Simulation summary

r²SCAN+rVV10 predicts that Ra3TiS5 [I4/mcm] has a mean on site force constant (Ra) of 64 N/m, a mean on site force constant (Ti) of 333 N/m and a mean on site force constant (S) of 99 N/m.